r2SCAN predicts that TaNiPt (Pmmn) has an electronic DOS in a window of about ±0.4 eV centered on the Fermi energy of 0.617 states/eV per atom. HISS gives the (010) surface of ScZr5N6 (C2/m) (9.6 Å film) (remark: doubtful: it includes the strain energy of another functional's geometry) a surface energy γ of 3.14 J m⁻². N12 predicts that TiAu2 intermetallic (I4/mmm, #139) has an electronic DOS in a window of about ±0.4 eV centered on the Fermi energy of 0.859 states/eV per atom. MACE-MPA-0 (machine-learned potential) gives a neutral Pt monovacancy (VPt) (site 1 of 2) in Fe2Pt3 intermetallic (Fdd2, #43) (30-atom cell, Pt-rich) a defect formation enthalpy ΔHf of 1.43 eV. PBEsol gives the cesium silver gold telluride Cs2AgAuTe2 (P-6m2, #187) a stiffness matrix element C44 of 11.79 GPa, a VRH Poisson's ratio of 0.287, a vL (polycrystal) of 2.760 km s⁻¹, a S-wave velocity of the polycrystalline material of 1.509 km s⁻¹ and a θD from elastic constants of 152.1 K. PBEsol gives the rubidium potassium copper arsenide Rb3K2CuAs2 (R-3m, #166) a G_Hill of 8.73 GPa, an E_Hill of 22.59 GPa, a stiffness matrix element C11 of 35.15 GPa, a stiffness matrix element C12 of 13.43 GPa, a stiffness matrix element C13 of 4.78 GPa and a stiffness matrix element C33 of 48.56 GPa. SevenNet-l3i5 (machine-learned potential) predicts that ordered Ba0.25Sr0.75PtIn2 (Cm, #8) has a G_Hill of 13.21 GPa, an E_Hill of 36.14 GPa, a highest Gamma-point phonon wavenumber of the calculated cell of 124.9 cm-1, an enthalpy of mixing ΔH_mix from the Cmcm end members BaPtIn2 and SrPtIn2 of 4.785 meV/atom, a VRH Poisson's ratio of 0.368 and a vL (polycrystal) of 2.739 km s⁻¹. r2SCAN predicts that a Ga-for-Cu substitution (GaCu) in Na3Cu2SbO6 (C2/m, #12) (1 in 6) (remark: not the ground state) has a net spin magnetization integrated over the cell of 4 Bohr magnetons and a maximum local spin moment of 0.591 Bohr magnetons.